Calculated properties

the reaction CH3CH(CH3)OH* → CH3C(CH3)OH* + H* on Ru(0001) precovered with 2.9 CH2CHCH2 per nm², 1.02 nm² cell
functional: harmonic transition-state theory on optB88-vdW//rev-vdW-DF2
remark: the same calculation in rev-vdW-DF2 missed its lab check on clean surfaces' barriers; any barrier to entering the layer is left out; may be too fast, as any rise to the separated fragments isn't counted
log10 of the reaction probability per collision from the gas (300 °C, if the layer doesn't block it): -6.0

clean GaN(10-10) slab, Zr atom (bonded to 4 Cl, and to 2 N of the surface) of intact adsorbed ZrCl4, adsorbed at a surface density of 1.01 × 10¹⁴ per cm²
functional: HSE06 ΔSCF on r2SCAN+rVV10 geometries
remark: its lab check passed, but had no case like this; its calibration, in a metal, may not carry over; less sure, as electrons probably drifted into a level that the hole pulls down; less sure for a transition metal in a compound
core-level Zr 3d5/2 binding energy (from the vacuum level of the adsorbate-free surface, calibrated to one measured line): 187.20 eV

gaseous BeI, name: beryllium monoiodide
functional: binary-encounter-Bethe (BEB) theory on G0W0 levels//ωB97X-D3(BJ)
remark: not checked against measurements
electron-impact ionization rate coefficient (Maxwellian electrons, kT = 2 eV): 5.3e-16 m³/s
electron-impact ionization rate coefficient (Maxwellian electrons, kT = 3 eV): 3.6e-15 m³/s
electron-impact ionization rate coefficient (Maxwellian electrons, kT = 5 eV): 1.9e-14 m³/s
electron-impact ionization rate coefficient (Maxwellian electrons, kT = 10 eV): 7.6e-14 m³/s

h-boron nitride [P6₃/mmc], Mg-on-B substitution next to a vacancy on the N sublattice, at the measured lattice, charge -1, spin 1/2, about Cs symmetry, nucleus: N with 3 B at 1.47 Å and 1 Mg at 2.34 Å, 4.09 Å from the atom with the most spin
functional: HSE06
net p spin on the atom (in its PAW sphere): 0.006 electrons

gallium silicate model compound SiF₃-OGa(OH)₂(H₂O) undergoing Si–O rupture through acidic hydrolysis with H₃O⁺ in aqueous medium, 1 M etchant, 3 more waters treated explicitly, associative channel
functional: ωB97M-V/C-PCM//B3LYP-D4
remark: this method missed its lab check; in ωB97M-V/SMD it lies below a neighboring minimum, so is no barrier from that side; includes the metal's uptake of water; the metal may hold too few waters; forms with a further bridge, which can be much lower, were left out
Gibbs energy of the second transition state relative to the separated reactants (H transfer, 25 °C): -0.9 kJ/mol

m-hafnia, N-on-O substitution next to a Ta-on-Hf substitution, O site with Hf coordination number 3 and average bond distance 2.08 Å, supercell moment 0 μB for charge +2, 1 μB for charge +1
functional: r²SCAN
remark: one charge is never the lowest (negative U); such values missed their lab check
relaxation energy (charge +1, from the geometry of charge +2): 3.71 eV

α-cristobalite SiO₂(101) at a hydroxyl coverage of 4.9 nm⁻² (one OH per silanol Si), reaction O-H* + O-Sn(NMe2)3* → (O)2Sn(NMe2)2* + HNMe2 (later ligand exchange; following O-H* + Sn(NMe2)4 → O-Sn(NMe2)3* + HNMe2; the grafted Sn is bonded to one O of the surface), in-plane supercell area of 1.63 nm²
functional: r2SCAN+rVV10
highest occupied level of the slab (before the step, relative to vacuum): -5.10 eV
lowest unoccupied level of the slab (before the step, relative to vacuum): -1.63 eV
highest occupied level of the slab (after the step, with any gaseous product gone, relative to vacuum): -5.47 eV
lowest unoccupied level of the slab (after the step, with any gaseous product gone, relative to vacuum): -2.11 eV

adsorbed niobium cluster of 5 atoms on clean TiC(100), most stable cluster geometry obtained, surface reaction not included
functional: r2SCAN+rVV10
remark: this method missed its lab check
binding energy per atom against isolated adatoms (positive if bound): 0.97 eV
energy to detach one atom as an isolated adatom: 0.80 eV
energy per atom relative to the bulk metal: 1.25 eV
binding energy per atom against free atoms (positive if bound): 5.51 eV

GaAs [F-43m], Mg on Ga's site at the As core of the Frank partial of vacancy type, Burgers vector 1/3⟨111⟩, line along ⟨110⟩, fault plane (111), lowest core structure found, one defect per 16.0 Å of line
functional: r²SCAN
remark: this method missed its lab check in Si; includes the potential of a charged line, which depends on the cell
binding energy to the dislocation (positive if they attract, Fermi level 0.09 eV above the valence band): 1.54 eV
binding energy to the dislocation (positive if they attract, Fermi level 0.85 eV above the valence band): 0.88 eV

m-zirconium dioxide, Ti-on-Zr substitution next to a vacancy on the O sublattice, charge +2, on the O site with 3 Zr at 2.05 to 2.16 Å, atom: O with 1 Ti at 1.91 Å and 3 Zr at 2.17 to 2.33 Å, 1.9 Å from the defect
functional: r2SCAN ΔSCF
remark: such values missed their lab check
core-level O 1s binding-energy shift (relative to the same site in the perfect crystal): 0.65 eV
core-level O 1s binding-energy shift (relative to the mean over O's sites in the perfect crystal): 0.87 eV
initial-state part of the O 1s shift (relative to the same site in the perfect crystal): 0.78 eV
final-state (screening) part of the O 1s shift (relative to the same site in the perfect crystal): -0.13 eV

amorphous indium gallium zinc oxide with an atomic ratio of In:Ga:Zn = 2:3:1, O atom (neighbours Ga at 1.94 Å (which has 3 O), Zn at 1.99 Å (4 O), In at 2.12 Å (5 O), In at 2.38 Å (4 O); 2.15 Å from the defect) at an O vacancy holding one H (charge -1; as H on metal; the missing O was bonded to 2 In and 1 Ga; nearest metals In at 1.6 Å, Ga at 2.4 Å, In at 2.4 Å, Ga at 2.8 Å and Zn at 3.1 Å)
functional: r²SCAN
remark: not checked against measurements; a learned potential made the glass; metals trap two of the electrons, and in HSE06 such forms are almost never as stable as charge +1; without the cell's charged background, about 0.2 eV higher per unit of positive charge; with the core hole its sign may differ
initial-state O 1s binding-energy shift (relative to its element's mean in the defect-free film): 0.30 eV
initial-state O 1s binding-energy shift (relative to the same atom without the defect): -0.75 eV

gaseous TeH(NiPr2), name: (diisopropylamido)hydridotellurium
functional: binary-encounter-Bethe (BEB) theory on Hartree-Fock orbitals with an ωB97M-V threshold
remark: not checked against measurements
electron energy at the peak of the ionization cross section: 70 eV

amorphous indium gallium zinc oxide with an atomic ratio of In:Ga:Zn = 2:1:2, O atom (bonded to 1 In and 3 Zn at 1.91 to 2.36 Å), quenched sample no. 7, free of defects
functional: r²SCAN
remark: such values missed their lab check; a learned potential made the glass
quadrupole coupling C_Q of ¹⁷O: -2.64 MHz
field-gradient asymmetry η: 0.89

the reaction 1/3 ScSi(s) + SiH3Cl(g) → 1/3 ScCl3(s) + 4/3 Si(s) + 3/2 H2(g)
functional: r2SCAN+rVV10//rev-vdW-DF2
remark: not checked against measurements
electronic reaction energy: -1.18 eV
reaction free energy with each gas at 1 bar (200 °C): -1.29 eV
reaction free energy with each gas at 1 bar (300 °C): -1.30 eV
reaction free energy with each gas at 1 bar (400 °C): -1.32 eV

scandium trialuminide [Pm-3m], free-standing wire, 2.03 nm across and running along [110],, 110 atoms/cell, cell formula Al₈₂Sc₂₈
functional: RPBE on rescaled r2SCAN geometries
remark: not checked against measurements
excess energy over the bulk crystal (0 K, surplus atoms referred to Sc metal): 0.266 eV/atom
excess energy per nominal surface area (0 K, surplus atoms referred to Sc metal): 1.24 J/m²

a-GaZnO (Ga:Zn = 5:1), O atom (bonded to 3 Ga; 2.67 Å from the defect) at an O vacancy with one H 2.8 Å away (charge -1; as H on metal; the missing O was bonded to 3 Ga; the metals nearest to the vacant site are Ga at 1.5 Å, Ga at 1.6 Å, Ga at 2.3 Å, Ga at 2.9 Å and Ga at 3.1 Å)
functional: r²SCAN
remark: such values missed their lab check; a learned potential made the glass; metals trap two of the electrons
quadrupole coupling C_Q of ¹⁷O: 5.95 MHz
field-gradient asymmetry η: 0.35